GeO₂ (germanium dioxide) (space group C2, #5) by HSE06@PBE -> calculated largest eigenvalue gap in the neighborhood of the Fermi level 5.282 eV, calculated ε(lowest unoccupied) − ε(highest occupied) 5.282 eV; vs experimental value: GeO2 (rutile, P42/mnm): band gap = 4.68 eV
Zn₆S₄TeSe (space group R3, #146) by mBJ -> calculated largest eigenvalue gap in the neighborhood of the Fermi level 2.905 eV, calculated ε(lowest unoccupied) − ε(highest occupied) 2.905 eV